1. PdTeSe4 (P2/m): PBEsol+DMFT largest screened d-shell local moment in the paramagnetic phase 0.031 μ_B, largest unscreened (instantaneous) d-shell local moment 0.929 μ_B, mass enhancement factor 1.016
2. Ru2LaSi2N (I4/mmm), uniaxial strain ∥ [110]: +1.5%: PBEsol+DMFT largest screened d-shell local moment in the paramagnetic phase 0.000 μ_B, largest unscreened (instantaneous) d-shell local moment 1.418 μ_B, mass enhancement factor 1.092
3. Ti2CP (P6_3/mmc): PBEsol+DMFT largest screened d-shell local moment in the paramagnetic phase 0.082 μ_B, largest unscreened (instantaneous) d-shell local moment 1.544 μ_B, mass enhancement factor 1.107
4. CuNi4Zn5 (P4/mmm): PBEsol+DMFT largest screened d-shell local moment in the paramagnetic phase 0.037 μ_B, largest unscreened (instantaneous) d-shell local moment 0.905 μ_B, mass enhancement factor 1.212
5. NbWSiN (Pmm2): PBEsol+DMFT largest screened d-shell local moment in the paramagnetic phase 0.093 μ_B, largest unscreened (instantaneous) d-shell local moment 1.690 μ_B, mass enhancement factor 1.064
6. L12 Pd3Cr: PBEsol+DMFT (remark: not the ground state) largest screened d-shell local moment in the paramagnetic phase 4.285 μ_B, largest unscreened (instantaneous) d-shell local moment 4.380 μ_B
7. rhombohedral FeBiO3, uniaxial strain ∥ [0001]: -1%: PBEsol+DMFT largest screened d-shell local moment in the paramagnetic phase 4.684 μ_B, largest unscreened (instantaneous) d-shell local moment 4.713 μ_B
8. PtRuO4 (Cmmm), at 4 gigapascals: PBEsol+DMFT largest screened d-shell local moment in the paramagnetic phase 1.253 μ_B, largest unscreened (instantaneous) d-shell local moment 1.836 μ_B
9. NbZrSiC (P-6m2): PBEsol+DMFT largest screened d-shell local moment in the paramagnetic phase 0.063 μ_B, largest unscreened (instantaneous) d-shell local moment 1.696 μ_B, mass enhancement factor 1.042
10. HgRuSr2O6 (C2/m): PBEsol+DMFT largest screened d-shell local moment in the paramagnetic phase 1.669 μ_B, largest unscreened (instantaneous) d-shell local moment 2.229 μ_B
11. Fe2VSi (Fm-3m), at 7.5 gigapascals: PBEsol+DMFT largest screened d-shell local moment in the paramagnetic phase 0.485 μ_B, largest unscreened (instantaneous) d-shell local moment 1.755 μ_B, mass enhancement factor 1.702
12. NbZr2C2N (I4/mmm): PBEsol+DMFT largest screened d-shell local moment in the paramagnetic phase 0.116 μ_B, largest unscreened (instantaneous) d-shell local moment 1.623 μ_B, mass enhancement factor 1.046
13. MnV2 (I4/mmm): PBEsol+DMFT largest screened d-shell local moment in the paramagnetic phase 0.059 μ_B, largest unscreened (instantaneous) d-shell local moment 1.875 μ_B, mass enhancement factor 1.232
14. AlRhPt2 (P4/mmm): PBEsol+DMFT largest screened d-shell local moment in the paramagnetic phase 0.070 μ_B, largest unscreened (instantaneous) d-shell local moment 1.209 μ_B, mass enhancement factor 1.069
15. NiCoFe (I4mm): PBEsol+DMFT largest screened d-shell local moment in the paramagnetic phase 1.898 μ_B, largest unscreened (instantaneous) d-shell local moment 2.433 μ_B
16. AlCuMo2 (I4/mmm): PBEsol+DMFT largest screened d-shell local moment in the paramagnetic phase 0.081 μ_B, largest unscreened (instantaneous) d-shell local moment 1.738 μ_B, mass enhancement factor 1.108